First-principles data

| crystal | space group | system | theory | remark | result |
|---|---|---|---|---|---|
| cubic diamond (carbon) | - | NV center, charge -2, spin 1/2, about Cs symmetry, nucleus: C with 4 C at 1.54 to 1.56 Å, 2.46 Å from the atom with the most spin, mean of 2 alike | r²SCAN on HSE06 geometries | in a test radical the isotropic part was over 25% off the all-electron value | ¹³C isotropic hyperfine parameter a$_{iso}$ 27.9 MHz; b(¹³C) (where A∥ = a + 2b) 3.21 MHz |
| InGaZnO$_{4}$ (amorphous, low density, 5.24 g/cm³) | - | Zn atom (bonded to 4 O; 3.08 Å from the defect) at interstitial H (charge +1; as a hydroxyl; nearest metals Ga at 2.4 Å, Ga at 2.5 Å, Zn at 2.9 Å, Zn at 3.1 Å and Ga at 3.2 Å) | HSE06 on r²SCAN geometries | such values missed their lab check; a learned potential made the glass | ⁶⁷Zn quadrupole coupling constant (C_Q) 17.9 MHz |
| SiH3(NMe2) adsorbed on Si(100)-(2×1), with one OH and one H on each dimer, and every OH on the same side of the row | - | undissociated, 0.85 molecules/nm² | CCSD(T)-corrected RPA+rSE//r²SCAN+rVV10 | not checked against measurements | binding energy to the surface (negative if bound) -0.58 eV |
| hydroxylated ($\bar{1}$11) face of monoclinic-phase HfO$_{2}$ bearing 2.3 terminal and 2.3 bridging OH groups per square nanometer | - | C atom (in C9H17HfN2O3; bonded to 3 H and N; one of 4 alike) of the adsorbed product of the step O-Hf(C5H5)(NMe2)2* + O3 → O-Hf(NMe2)2(C5H5O3)* (earlier: HfCp(NMe2)3 binds at O-H and loses NMe2 as HNMe2), coverage = 0.76/nm2 | HSE06 ΔSCF on r²SCAN+rVV10 geometries | its lab check passed, but had no case like this; the product may have lower forms | C 1s core ionization energy (relative to the vacuum level of the surface with no adsorbate, calibrated using one experimental peak) 290.10 eV |
| polar orthorhombic (Pca21) ZrO2 with Y on 12.5% of the cation sites and compensating vacancies on 3.12% of the O sites, with the dopants filling adjacent cation planes in turn, normal to the polar phase's a axis | - | stress-free, Zr28Y4O62 cell, single domain, axis 1 the long one and 3 along the polarization as counted from fluorite | DFT (r2SCAN) | not checked against measurements; the polar phase is strongly distorted | elastic constant C$_{44}$ 59 GPa; elastic constant C$_{55}$ 56 GPa; elastic constant C$_{66}$ 86 GPa |
| polar orthorhombic (Pca21) ZrO2 with La on 12.5% of the cation sites and compensating vacancies on 3.12% of the O sites, with the dopants filling adjacent cation planes in turn, normal to the polar phase's a axis | - | stress-free, Zr28La4O62 cell, single domain, axis 1 the long one and 3 along the polarization as counted from fluorite | DFT (PBEsol) | not checked against measurements; a more distorted form of the stress-free polar phase is lower | 33 component of the piezoelectric strain tensor d -0.6 pm/V; 31 component of the piezoelectric strain tensor d 0.0 pm/V; 32 component of the piezoelectric strain tensor d -8.4 pm/V; 15 component of the piezoelectric strain tensor d -3.6 pm/V; 24 component of the piezoelectric strain tensor d 5.4 pm/V; film piezoelectric modulus d33,f under substrate clamping, along c -2.95 pm/V |
| SiCl$_{2}$ adsorbed on TiN(111) with a full monolayer of NH at the next N lattice sites | - | undissociated, 1.08 molecules/nm² | rev-vdW-DF2 | not checked against measurements; an idealized termination | binding energy to the surface (negative if bound) -2.26 eV |
| freestanding (11$\bar{2}$0)-oriented film of wurtzite GaN (P63mc, 10 cation layers thick) | - | relaxed in-plane lattice parameters, as-cut surface areas, clean surfaces | r²SCAN+rVV10 | not checked against measurements | lower principal in-plane strain from the bulk's lattice (positive if tensile) 0.27 %; higher principal in-plane strain from the bulk's lattice (positive if tensile) 0.34 %; energy gained by relaxing the in-plane lattice 0.0 meV per cation |
| chlorine-passivated germanium (001) surface with 2×1 periodicity | - | reaction SiCl2(g) + Cl* → SiCl3* (insertion in a surface bond) at a surface Ge atom, 2.56 nm² simulation cell | transition-state theory on rev-vdW-DF2//r²SCAN+rVV10 | not checked against measurements | decadic logarithm of the rate per available site in 1/s, from the gas phase over the barrier, at 1 Torr and 300 °C 1.7; decadic logarithm of the rate per available site in 1/s, from the gas phase over the barrier, at 1 Torr and 400 °C 1.7; decadic logarithm of the rate per available site in 1/s, from the gas phase over the barrier, at 1 Torr and 500 °C 1.7; log10[k(300 °C)/s⁻¹], starting from the adsorbed state 10.8; log10[k(400 °C)/s⁻¹], starting from the adsorbed state 10.9; log10[k(500 °C)/s⁻¹], starting from the adsorbed state 11.0 |
| a-Si$_{3}$N$_{4}$ slab terminated by NH$_{2}$ (4.3 nm⁻²) and NH (4.3 nm⁻²) | - | reaction [CHO2]* + Hf(NMe2)4 → NMe2* + [CHO2]Hf(NMe2)3 (Hf(NMe2)4 = tetrakis(dimethylamido)hafnium) at a full inhibitor layer of HCOOH (bound by HCOOH + NH2* → CHO2* + NH3; 4.3 per nm²), less one molecule per cell,, 10 Pa gas pressure, 1.16 nm² cell | transition-state theory on rev-vdW-DF2//r²SCAN+rVV10 | not checked against measurements; an unconfirmed saddle; its edge-sharing tetrahedra may be unusually reactive; one patch of a glass that a learned potential made; the slab has a lower form; with estimated vibrations | base-10 logarithm of the per-site net rate in s⁻¹ at 150 °C, assuming no competing reactions -8.0; base-10 logarithm of the per-site net rate in s⁻¹ at 250 °C, assuming no competing reactions -7.6; base-10 logarithm of the per-site net rate in s⁻¹ at 350 °C, assuming no competing reactions -7.3 |
| H atom transfer from adsorbed SiH$_{3}$CH$_{3}$ to the Si-terminated Mo$_{3}$Si(110) surface, leaving SiH$_{2}$CH$_{3}$* | - | - | rev-vdW-DF2 | this method missed its lab check | forward barrier E$_{a}$,fwd, referenced to the adsorbed reactant 0.31 eV; saddle-point energy with respect to the gaseous reactant -1.12 eV |
| TiSi$_{2}$ (titanium disilicide) | Cmcm | C atom occupying a Si lattice site, Wyckoff 4c site of Si, shortest interatomic distance 2.51 Å (to Si) | PBEsol + defect scattering theory | not checked against measurements; another form has nearly the same energy | Tr(Δρ$_{0}$)/(3c) (c → 0) 15.8 μΩ cm per at.% |
| the reaction SiHOC(CH3)(CHC(CH3)(O))* → SiOC(CH3)(CHC(CH3)(O))* + H* on Ir(111) | - | - | r²SCAN+rVV10//rev-vdW-DF2 | not checked against measurements | reaction energy relative to isolated adsorbed species, without coadsorbate interactions -0.08 eV |
| cyclo[C(CCH)CCHCHCHCH](ads) on Mo(110) | - | - | rev-vdW-DF2 | this method missed its lab check | ΔE$_{f}$ [CH$_{4}$(g)/H$_{2}$(g) reference] 6.23 eV |
| gaseous Se(SH)2⁺ | - | doublet, cation of: bis(sulfanyl)selenium | ωB97X-D3(BJ) | - | stockholder (Hirshfeld) charge on Se 0.41 e; q$_{Hirshfeld}$ per SH ligand 0.30 e; Hirshfeld ρ$_{s}$(Se) 0.55; Hirshfeld spin population on each sulfanyl ligand 0.23 |
| reaction SiCH3* → CH3* + Si* on Ru/Si-terminated CsCl-type RuSi(110) | - | - | optB88-vdW//rev-vdW-DF2 | the same calculation in rev-vdW-DF2 missed its lab check | forward barrier E$_{a}$,fwd, referenced to the adsorbed reactant 1.41 eV |
| 4H-SiC | P63mc | Zn on Si's site, 4H polytype, charge +1, spin 3/2, on the hexagonal site of Si, about C3v symmetry, nucleus: Si with 4 C at 1.87 to 1.88 Å, 1.87 Å from the atom with the most spin, mean of 3 alike | hybrid DFT (HSE06) | the isotropic part lacks core polarization | smallest-magnitude principal value of the ²⁹Si hyperfine tensor 6.04 MHz; intermediate-magnitude principal value of the ²⁹Si hyperfine tensor 7.22 MHz; ²⁹Si HF tensor principal value A$_{ii}$ (largest in magnitude) 7.47 MHz |
| unsupported 6-cation-layer slab model of the rutile (P42/mnm) TiO$_{2}$ (100) surface | - | 2×2 surface unit cell, area 54 Å², H$_{2}$O adsorbed on both sides, 3 on each | one-shot HSE06 on r²SCAN+rVV10 orbitals and geometries | the same calculation in r2SCAN+rVV10 missed its lab check | surface energy γ (mean of both faces, relative to the crystal and free H2O at 0 K) 0.0 J/m2; integral adsorption energy per H$_{2}$O, starting from the uncovered film (negative for exothermic uptake) -0.860 eV |
| beta-Ga2O3 | C2/m | interstitial H, in the growth that favours it most, with chemical potentials relative to the elements of -0.71 eV for H | r²SCAN with HSE06 band edges + a hydrogenic model with r²SCAN's band mass | a lower state may be missing; not checked against measurements | formation energy in the 0 charge state with the Fermi level at the valence band maximum 1.95 eV |
| adsorbed CN layer on the Si-terminated (210) surface of HfSi (lattice constants b < c < a) | - | periodic surface cell of 1.07 square nanometres | rev-vdW-DF2 | not checked against measurements; the surface itself rearranges; at best metastable in rev-vdW-DF2; may be far too high, as forms that rebuild the surface were set aside | adlayer formation energy per adsorbate at 11.2 nm⁻², from CH$_{4}$(g), NH$_{3}$(g) and H$_{2}$(g) 2.74 eV |
| one Ru atom on defect-free freestanding single-layer GaSe | - | adsorption configuration, supercell of 64 atoms excluding the adatom | HSE06+rVV10 on r²SCAN+rVV10 geometries | - | energy of the highest occupied state referenced to the atom-side vacuum level -4.65 eV; E$_{LUMO}$ − E$_{vac}$ (atom side) -3.45 eV |
| organosilicate glass (SiCOH) with two methyl groups to three Si (modelled as Si27C18O45H54) | - | one Ar atom, at one cell's bottleneck, centred 1.8 Å from the nearest atom of the undisturbed glass, closest contact Ar to H 2.74 Å | transition-state theory on r²SCAN+rVV10 | not checked against measurements; the glass is a bond-switching model; uncertain by an order of magnitude or more; a real film may be far more permeable | log10(P in mol/m/s/Pa) for the given cell, dilute-gas regime, 25 °C -15.0; log10(P in mol/m/s/Pa) for the given cell, dilute-gas regime, 200 °C -14.3; log10(P in mol/m/s/Pa) for the given cell, dilute-gas regime, 400 °C -14.0 |
| HNMe2 adsorbed on α-cristobalite SiO2(101) with 4.9 Si-CH3 per nm² | - | undissociated, 0.61 molecules/nm² | r²SCAN+rVV10 | - | substrate deformation energy E$_{def}$,sub 0.03 eV; adsorbate deformation energy 0.01 eV; ΔE$_{int}$ of the deformed adsorbate and slab -0.43 eV; nonlocal dispersion component of E$_{ads}$ -0.23 eV |
| thermal ALD of Ni2Si on Ni-terminated δ-Ni2Si(100) (axes b < a < c) from Ni(CO)4, then SiH3CH3 | - | doses: 10 Pa for 2 s then 100 Pa for 10 s, with 5 s purges | a mean-field microkinetic model on r²SCAN+rVV10//rev-vdW-DF2 (worse than guessing on published processes) | this model missed its lab check; growth from the precursor alone may be false; the model has no sink for the precursor's carbon, so any that stays limits growth; saturation is unsure, as dense layers rebuild the surface; unlimited, CVD-like growth from an endless supply of gas, off the film's composition, with solid C favoured | net Ni gain per ALD cycle at a substrate temperature of 100 °C 680 atoms/nm²; net Si gain per ALD cycle at a substrate temperature of 100 °C 3.0 atoms/nm²; net Ni gain per ALD cycle at a substrate temperature of 200 °C 23000 atoms/nm²; net Si gain per ALD cycle at a substrate temperature of 200 °C 40000 atoms/nm²; net Ni gain per ALD cycle at a substrate temperature of 300 °C 160000 atoms/nm²; net Si gain per ALD cycle at a substrate temperature of 300 °C 330000 atoms/nm² |